* isolated slab with 6 metal-atom layers built from bulk P21/c ZrO2 in the (001) orientation, 2 H2O(ads) per side per cell, cell area 27 Å²: one-shot HSE06 on r2SCAN+rVV10 orbitals and geometries (remark: the same calculation in r2SCAN+rVV10 missed its lab check) surface energy (mean of both faces, relative to the crystal and free H2O at 0 K) 0.03 J/m², energy change from the bare film (per H2O taken up, negative if favorable) -1.214 eV
* unsupported (101) nanosheet comprising 5 cationic layers of t-HfO2 (P42/nmc), 3.6 × 3.6 × 5.2 Å cell setting, -1.5% equibiaxial strain, adsorbate-free: r2SCAN on r2SCAN+rVV10 geometries (remark: not checked against measurements) surface energy (mean of both faces, relative to the equally strained crystal) 1.21 J/m², energy relative to the bulk monoclinic (P21/c) phase without strain 484.7 meV per cation, energy of the equally strained crystal that it was cut from relative to the bulk monoclinic (P21/c) phase without strain 157.6 meV per cation, magnitude of the difference between its faces' vacuum levels 0.00 eV
* unsupported (110) nanosheet comprising 8 cationic layers of orthorhombic Pca21-Hf0.5Zr0.5O2, polar axis along c, alternating Hf and Zr planes, 2 H2O adsorbed per 37 Å² surface cell on each side: r2SCAN+rVV10 (remark: this method missed its lab check) surface energy (mean of both faces, relative to the crystal and free H2O at 0 K) 0.21 J/m², energy change from the bare film (per H2O taken up, negative if favorable) -2.013 eV